Calculated properties

[LAK + Boltzmann transport] hcp Ru(0001) under a monolayer of hexagonal BN, surface cell area 101 Å² (remark: the same calculation in r2SCAN missed its lab check): fraction of drift momentum lost in surface scattering, 1 - p (0 if specular) = 0.039, dρ/d(1/t) per surface in the thick-film limit = 0.28 μΩ cm nm
[PBEsol + Boltzmann transport] Al-terminated CsCl-type RuAl(100) with one adsorbed Cl atom per cell, 142 Å² surface cell (remark: the same calculation in r2SCAN missed its lab check on pure metals; a wider cell would probably scatter more): fraction of drift momentum lost in surface scattering, 1 - p (0 if specular) = 0.022, dρ/d(1/t) per surface in the thick-film limit = 0.19 μΩ cm nm, diffuse surface scattering cross section per defect = 1.2 Å², increase in ρt over the clean surface, normalized to 1 defect per nm² = 0.11 μΩ cm nm
[PBEsol + Boltzmann transport] Al-terminated θ-CuAl2(100) with 15.6 O atoms per nm², deposited at random and annealed, mean of 2 samples, cut with its top layer 1.09 Å above the next (Al) layer, 115 Å² surface cell (remark: the same calculation in r2SCAN missed its lab check on pure metals; the bare face reconstructs in this cell): fraction of drift momentum lost in surface scattering, 1 - p (0 if specular) = 0.716, resistivity size-effect coefficient per surface, Δρ × t, thick-film limit, average over current directions = 10.13 μΩ cm nm, surface-scattering contribution to the resistivity–thickness product per surface, thick-film limit, current along [001] = 9.24 μΩ cm nm, surface-scattering contribution to the resistivity–thickness product per surface, thick-film limit, current along [010] = 11.02 μΩ cm nm
[LAK + Boltzmann transport] L1_2-ordered Al₃Zr(111) with a single H adatom per supercell, surface cell area 116 Å² (remark: the same calculation in r2SCAN missed its lab check on pure metals; a wider cell would probably scatter more): fraction of drift momentum lost in surface scattering, 1 - p (0 if specular) = 0.522, dρ/d(1/t) per surface in the thick-film limit = 9.17 μΩ cm nm, diffuse surface scattering cross section per defect = 3.8 Å², increase in ρt over the clean surface, normalized to 1 defect per nm² = 0.66 μΩ cm nm
[PBEsol + Boltzmann transport] CsCl-type IrAl(110) with an ordered adlayer of one H atom per primitive surface cell, (1×1) surface cell (remark: the same calculation in r2SCAN missed its lab check on pure metals; the layer's order was imposed; the layer has no moiré or disorder to scatter from): fraction of drift momentum lost in surface scattering, 1 - p (0 if specular) = 0.257, resistivity size-effect coefficient per surface, Δρ × t, thick-film limit, average over current directions = 10.50 μΩ cm nm, surface-scattering contribution to the resistivity–thickness product per surface, thick-film limit, current along [001] = 2.01 μΩ cm nm, surface-scattering contribution to the resistivity–thickness product per surface, thick-film limit, current along [1-10] = 19.29 μΩ cm nm
[PBEsol + Boltzmann transport] D022 Al3Hf(112) with a flat, clean surface, (1×1) surface cell (remark: the same calculation in r2SCAN missed its lab check on pure metals): fraction of drift momentum lost in surface scattering, 1 - p (0 if specular) = 0.712, resistivity size-effect coefficient per surface, Δρ × t, thick-film limit, average over current directions = 18.83 μΩ cm nm, surface-scattering contribution to the resistivity–thickness product per surface, thick-film limit, current along [11-1] = 20.13 μΩ cm nm, surface-scattering contribution to the resistivity–thickness product per surface, thick-film limit, current along [1-10] = 17.52 μΩ cm nm, diffuse scattering fraction 1 - p before relaxation (0 for specular scattering) = 0.697, excess resistivity × film thickness per surface, thick-film limit, assuming completely diffuse surface scattering = 26.44 μΩ cm nm
[PBEsol + Boltzmann transport] fcc Ir(111) with 7.8 N atoms per nm², deposited at random and annealed, mean of 2 samples, 102 Å² surface cell (remark: the same calculation in r2SCAN missed its lab check): fraction of drift momentum lost in surface scattering, 1 - p (0 if specular) = 0.846, dρ/d(1/t) per surface in the thick-film limit = 4.97 μΩ cm nm
[PBEsol + Boltzmann transport] Cu₂O-capped fcc Cu(111) with a thin, melt-quenched cap, 41×10¹⁴ atoms/cm² in the layer, 2-sample average, 89 Å² lateral cell (remark: the same calculation in r2SCAN missed its lab check; a learned potential made the layer): fraction of drift momentum lost in surface scattering, 1 - p (0 if specular) = 0.638, dρ/d(1/t) per surface in the thick-film limit = 7.38 μΩ cm nm
[LAK + Boltzmann transport] fcc Cu(110) roughened by a compact island of about half a monolayer of its own atoms, 108 Å² surface cell (remark: the same calculation in r2SCAN missed its lab check): fraction of drift momentum lost in surface scattering, 1 - p (0 if specular) = 0.329, resistivity size-effect coefficient per surface, Δρ × t, thick-film limit, average over current directions = 4.34 μΩ cm nm, surface-scattering contribution to the resistivity–thickness product per surface, thick-film limit, current along [1-10] = 3.06 μΩ cm nm, surface-scattering contribution to the resistivity–thickness product per surface, thick-film limit, current along [001] = 5.64 μΩ cm nm
[r2SCAN + Boltzmann transport] MnP-structured PtSi(010) with 1 N adatom/cell, surface cell area 134 Å² (remark: this method missed its lab check on pure metals): fraction of drift momentum lost in surface scattering, 1 - p (0 if specular) = 0.702, resistivity size-effect coefficient per surface, Δρ × t, thick-film limit, average over current directions = 20.42 μΩ cm nm, surface-scattering contribution to the resistivity–thickness product per surface, thick-film limit, current along [100] = 20.37 μΩ cm nm, surface-scattering contribution to the resistivity–thickness product per surface, thick-film limit, current along [001] = 20.47 μΩ cm nm, diffuse surface scattering cross section per defect = 52.8 Å², increase in ρt over the clean surface, normalized to 1 defect per nm² = 15.36 μΩ cm nm
[PBEsol + Boltzmann transport] MnP-structured PdSi(010) with 1 Cl adatom/cell, surface cell area 137 Å² (remark: the same calculation in r2SCAN missed its lab check on pure metals): fraction of drift momentum lost in surface scattering, 1 - p (0 if specular) = 0.611, resistivity size-effect coefficient per surface, Δρ × t, thick-film limit, average over current directions = 14.29 μΩ cm nm, surface-scattering contribution to the resistivity–thickness product per surface, thick-film limit, current along [100] = 11.21 μΩ cm nm, surface-scattering contribution to the resistivity–thickness product per surface, thick-film limit, current along [001] = 17.35 μΩ cm nm, diffuse surface scattering cross section per defect = 23.7 Å², increase in ρt over the clean surface, normalized to 1 defect per nm² = 5.55 μΩ cm nm
[LAK + Boltzmann transport] Pnma Rh2Si(010) with a flat, clean surface, (1×1) surface cell (remark: the same calculation in r2SCAN missed its lab check on pure metals): fraction of drift momentum lost in surface scattering, 1 - p (0 if specular) = 0.465, resistivity size-effect coefficient per surface, Δρ × t, thick-film limit, average over current directions = 11.14 μΩ cm nm, surface-scattering contribution to the resistivity–thickness product per surface, thick-film limit, current along [100] = 15.66 μΩ cm nm, surface-scattering contribution to the resistivity–thickness product per surface, thick-film limit, current along [001] = 6.68 μΩ cm nm, diffuse scattering fraction 1 - p before relaxation (0 for specular scattering) = 0.487, excess resistivity × film thickness per surface, thick-film limit, assuming completely diffuse surface scattering = 23.96 μΩ cm nm